Task: estimate the r2SCAN result for Co on the Ge site in ordered Ge0.25Si0.75 (P-4m2) (alloy with ordered site occupancies).
Answer: r_min(Co–Si), charge state q = +1 2.23 Å, displacement of Co from the lattice site in charge state +1 0.08 Å, r_min(Co–Si), charge state q = 0 2.23 Å and displacement of Co from the lattice site in charge state 0 0.05 Å

Task: estimate the ωB97M-V//ωB97X-D3(BJ) result for the gas-phase dissociative electron attachment e⁻ + ZrCl3(NHtBu) → ZrCl2(NHtBu) + Cl⁻ (remark: not checked against measurements).
Answer: thermochemical onset at 0 K 1.43 eV

Q: What does r2SCAN-D4//PBE0-D3(BJ) give for the gas-phase reaction AuCl(PF3) → AuCl + PF3 (remark: this method missed its lab check)?
A: The bond dissociation enthalpy at 298 K is 252.7 kJ mol⁻¹.

Task: estimate the r2SCAN result for an O atom (bonded to 3 In and 1 Ga; 3.21 Å from the defect) at interstitial H (charge +1; as a hydroxyl; nearest metals In at 2.5 Å, In at 2.6 Å, In at 2.8 Å, In at 2.9 Å and In at 2.9 Å) in a-InGaZnO (In:Ga:Zn = 10:1:1) (remark: not checked against measurements; a learned potential made the glass; the structure isn't a minimum in HSE06; includes a lasting rearrangement of the glass; without the cell's charged background, about 0.2 eV higher per unit of positive charge; with the core hole its sign may differ).
Answer: O 1s binding energy shift in the initial-state approximation, relative to the O mean in the pristine film 0.26 eV and initial-state O 1s core-level binding energy shift relative to the same atom in the defect-free structure -0.04 eV

Q: What does HSE06 ΔSCF on r2SCAN+rVV10 geometries give for a C atom (in C3H8HfN; bonded to 2 H, N and C) of the adsorbed product of the step O-H* + (O)2Hf(NEtMe)2* → (O)3Hf(NEtMe)* + HNEtMe (earlier: Hf(NEtMe)4 binds at O-H and loses NEtMe as HNEtMe, then the grafted group loses NEtMe as HNEtMe to another O-H) on amorphous SiO2 with 4.1 OH per nm² (coverage 0.69 per nm²) (remark: not checked against measurements; one small patch, and a learned potential made the glass; the surface is metastable, as it has a lower form; the product may have lower forms)?
A: The C 1s binding energy shift relative to C bonded to 2 H, N and C in gas-phase Hf(NEtMe)4 is 0.52 eV.

Task: estimate the HSE06 on r2SCAN geometries result for a Ga atom (bonded to 4 O; 3.07 Å from the defect) at an O vacancy (charge +2; the missing O was bonded to 2 In and 1 Ga; nearest metals In at 2.2 Å, In at 2.4 Å, Ga at 2.8 Å, Ga at 3.1 Å and Ga at 3.4 Å) in indium gallium oxide (amorphous, 1 In per 1 Ga) (remark: such values missed their lab check; a learned potential made the glass; includes a lasting rearrangement of the glass).
Answer: ⁷¹Ga C_Q 17.9 MHz

Q: What does r2SCAN ΔSCF give for an O atom (neighbours Zn at 1.91 Å (which has 4 O), In at 2.07 Å (4 O), In at 2.20 Å (5 O); 2.87 Å from the defect) at an O vacancy (charge 0; the missing O was bonded to 3 In; nearest metals In at 1.8 Å, In at 1.9 Å, In at 2.3 Å, Ga at 3.2 Å and Zn at 3.6 Å) in a-InGaZnO4 at a low density of 4.75 g/cm³ (remark: not checked against measurements; a learned potential made the glass)?
A: The ΔBE(O 1s) relative to the O mean in the defect-free film is -0.62 eV.

Q: What does r2SCAN give for an O atom (bonded to 4 In; 3.76 Å from the defect) at an O vacancy holding two H (charge 0; as two H on metals; the missing O was bonded to 1 In and 2 Zn; nearest metals Zn at 2.2 Å, In at 2.2 Å, Zn at 2.4 Å, In at 2.9 Å and Zn at 3.2 Å) in a-InGaZnO (In:Ga:Zn = 2:1:3) (remark: not checked against measurements; a learned potential made the glass; with the core hole its sign may differ)?
A: The O 1s binding energy shift in the initial-state approximation, relative to the O mean in the pristine film is 0.07 eV and the initial-state O 1s core-level binding energy shift relative to the same atom in the defect-free structure is 0.03 eV.